Computed values

an intermediate of the gas-phase ligand exchange NiCp(NO) + Al(CH3)3 → Ni(CH3)(NO) + Al(CH3)2Cp, singlet, with both the old and the new bonds; ωB97X-D3(BJ) (remark: spin-contaminated); distance between the Al and C atoms that become bonded in the reaction: 2.47 Å; Mayer bond order (MBO) of the Al–C bond created during the reaction: 0.36
transition state for the gas-phase protolysis reaction AlH(CH3)I + HI → AlHI2 + CH4, on the singlet surface; ωB97X-D3(BJ); distance between the Al and C atoms of the bond being broken: 2.02 Å; Mayer bond order of the breaking Al–C bond: 0.88; distance between the H and I atoms of the bond being broken: 1.76 Å; Mayer bond order of the breaking H–I bond: 0.64; forming Al–I bond length: 2.77 Å; Mayer bond order of the developing aluminum–iodine bond: 0.50
gas-phase protonolysis TS for Al(C2H5)3 + CH3C(O)OH → Al(CH3C(O)O)(C2H5)2 + C2H6, on the singlet surface; ωB97X-D3(BJ); distance between the Al and C atoms of the bond being broken: 2.10 Å; Mayer bond order of the breaking Al–C bond: 0.69; distance between the H and O atoms of the bond being broken: 1.16 Å; Mayer bond order of the breaking H–O bond: 0.57; forming Al–O bond length: 1.89 Å; Mayer bond order of the developing aluminum–oxygen bond: 0.63
transition state of the gas-phase ligand exchange Mo(CH2CHCH2)Cp(CO)2 + AlH(CH3)2 → MoHCp(CO)2 + Al(CH2CHCH2)(CH3)2, singlet PES, step 2/2; ωB97X-D3(BJ); distance between the Al and C atoms that become bonded in the reaction: 2.00 Å; Mayer bond order (MBO) of the Al–C bond created during the reaction: 1.08
the reactant complex of the gas-phase insertion Al(CH3)2Cl + SiHCl → Al(SiHClCH3)(CH3)Cl, singlet; ωB97X-D3(BJ); Al–C distance (bond broken in the reaction): 1.94 Å; aluminum-carbon bond order from Mayer analysis for the bond that the reaction breaks: 1.12; distance between the Al and Si atoms that become bonded in the reaction: 3.20 Å; Mayer bond order (MBO) of the Al–Si bond created during the reaction: 0.04; distance between the Si and C atoms that become bonded in the reaction: 4.08 Å; Mayer bond order (MBO) of the Si–C bond created during the reaction: 0.00
reactant-side complex (gas-phase ligand exchange, Co(CH2CHCH2)(CO)3 + Al(CH3)3 → Co(CH3)(CO)3 + Al(CH2CHCH2)(CH3)2), in the singlet electronic state; ωB97X-D3(BJ); distance between the Al and C atoms that become bonded in the reaction: 3.13 Å; Mayer bond order (MBO) of the Al–C bond created during the reaction: 0.03